DFT results

Al5InP4As2 (space group Cm) was studied in DFT-PBEsol (remark: doubtful), where its CBM effective mass equals 0.34 mₑ.